{"compound": "Sc3CF3", "space_group": "R-3", "system": "sheet, 1 layer", "method": "rVV10", "cleavage energy Ecl [J/m²]": 0.4}
{"compound": "PdLi2Br6", "space_group": "P-31m", "system": "2D sheet, 3 layers", "method": "r2SCAN+D3(BJ)", "cleavage energy Ecl [J/m²]": 0.2}
{"compound": "PtCoSe4", "space_group": "P2/m", "system": "2D sheet, 3 layers", "method": "optPBE-vdW", "cleavage energy Ecl [J/m²]": 0.6}
{"compound": "Si2Te", "space_group": "Cmcm", "system": "2D sheet, 2 layers", "method": "rVV10", "cleavage energy Ecl [J/m²]": 0.4}
{"compound": "SnTiSe4", "space_group": "P2/c", "system": "2D sheet, 1 layer", "method": "LDA", "cleavage energy Ecl [J/m²]": 0.2}
{"compound": "Al2Se3", "space_group": "P3m1", "system": "2D sheet, 2 layers", "method": "PET-MAD-S 1.6+D3(BJ) (machine-learned potential)", "cleavage energy Ecl [J/m²]": 0.4}
{"compound": "Bi2Sc2Sb2Te9", "space_group": "Cm", "system": "2D sheet, 2 layers", "method": "rVV10", "cleavage energy Ecl [J/m²]": 0.4}
{"compound": "MoTaS4", "space_group": "Pc", "system": "2D sheet, 1 layer", "method": "r2SCAN+D3(BJ)", "cleavage energy Ecl [J/m²]": 0.5}
{"compound": "MgMn2O8", "space_group": "P-3m1", "system": "sheet, 3 layers", "method": "r2SCAN+rVV10", "cleavage energy Ecl [J/m²]": 0.4}
{"compound": "V2CS2", "space_group": "P-3m1", "system": "sheet, 1 layer", "method": "LDA", "cleavage energy Ecl [J/m²]": 0.3}
{"compound": "NbS2F2", "space_group": "P-1", "system": "sheet, 1 layer", "method": "rVV10", "cleavage energy Ecl [J/m²]": 0.3}
{"compound": "MnV2Br6", "space_group": "C2/m", "system": "2D sheet, 2 layers", "method": "rVV10", "remark": "not the ground state", "cleavage energy Ecl [J/m²]": 0.3}
{"compound": "NpSeO5", "space_group": "P21/m", "system": "sheet, 2 layers", "method": "rVV10", "remark": "doubtful", "cleavage energy Ecl [J/m²]": 0.5}
{"compound": "Zr2Sn2S7Se", "space_group": "Pm", "system": "sheet, 1 layer", "method": "PET-MAD-S 1.6+D3(BJ) (machine-learned potential)", "cleavage energy Ecl [J/m²]": 0.3}
{"compound": "TiP2S6", "space_group": "R3", "system": "2D sheet, 1 layer", "method": "r2SCAN+D3(BJ)", "cleavage energy Ecl [J/m²]": 0.3}
{"compound": "LaHCl2", "space_group": "R3m", "system": "2D sheet, 3 layers", "method": "r2SCAN+D3(BJ)-ATM+SOC", "cleavage energy Ecl [J/m²]": 0.2}